Computed values

| Crystal | Space group | System | Functional | Remark | Average electron effective mass [m0] |
|---|---|---|---|---|---|
| Ga4InSb5 | Imm2, orthorhombic | - | HSE06 | - | 0.03 |
| Mg2HfTi3O10 | Cm | - | PBEsol | doubtful | 2.53 |
| MgCdHf2Ti2O10 | Cm | - | WC | doubtful | 4.23 |
| Cs2SiH6 | P-3m1 | - | PBEsol | - | 0.39 |
| Cd2Te3Zn | Cmc2_1, orthorhombic | - | EV93 | - | 0.11 |
| Ag2CuPS4 | Aem2, orthorhombic | - | r²SCAN | - | 0.23 |
| InN3Sc2 | I4/mmm, tetragonal | - | r²SCAN | - | 0.34 |
| NiO8Pt3 | R-3m, rhombohedral | 2D sheet, 2-layer | vdW-DF2 | - | 2.72 |
| FrCs2NbO4 | I-42m | - | vdW-DF-cx | - | 0.44 |
| Ag2AuC6Na3 | C2/m, monoclinic | - | PBEsol | - | 0.31 |
| F2O6P2Sn | P-3, trigonal | - | HSEsol | - | 0.73 |
| PtSe4Te | P-1, triclinic | 2D sheet, 2-layer | r²SCAN+D3(BJ) | - | 0.43 |
| Ge2Mg3O12Si2Zn | P1, triclinic | - | r²SCAN | - | 0.42 |
| Sr-åkermanite (MgO7Si2Sr2) | - | - | r²SCAN | - | 0.46 |
| HfPt2S6 | R-3 | sheet, 3 layers | rVV10 | - | 1.06 |
| Hf2SnGeO8 | I-4m2 | - | LDA | - | 0.43 |